Computed values

Q: What does r2SCAN give for dissolved Ca in Ti (P63/mmc) (remark: this method missed its lab check on differences between solutes; this route is in doubt)?
A: The equilibrium vacancy-mechanism diffusion activation energy Q, measured from its lowest-energy site is 2.52 eV.

Task: estimate the PBEsol on r2SCAN geometries result for solute Mg atoms in Zr (P6₃/mmc, No. 194) (remark: the same calculation in r2SCAN missed its lab check on differences between solutes).
Answer: equilibrium vacancy-mechanism diffusion activation energy Q, measured from its lowest-energy site 2.82 eV

Task: estimate the RPBE on r2SCAN geometries result for solute K atoms in Al (Fm-3m, No. 225) (remark: the same calculation in r2SCAN missed its lab check on differences between solutes).
Answer: equilibrium vacancy-mechanism diffusion activation energy Q, measured from its lowest-energy site 0.62 eV

Task: estimate the RPBE on r2SCAN geometries result for solute Li atoms in W (Pm-3n, No. 223) (remark: the same calculation in r2SCAN missed its lab check on differences between solutes).
Answer: equilibrium vacancy-mechanism diffusion activation energy Q, measured from its lowest-energy site 5.76 eV

Task: estimate the RPBE on r2SCAN geometries result for solute Ti atoms in Ag (Fm-3m, No. 225) (remark: the same calculation in r2SCAN missed its lab check on differences between solutes).
Answer: equilibrium vacancy-mechanism diffusion activation energy Q, measured from its lowest-energy site 1.40 eV

Q: What does PBEsol on r2SCAN geometries give for solute Cr atoms in Hf (P6₃/mmc, No. 194) (remark: the same calculation in r2SCAN missed its lab check on differences between solutes)?
A: The equilibrium vacancy-mechanism diffusion activation energy Q, measured from its lowest-energy site is 3.18 eV.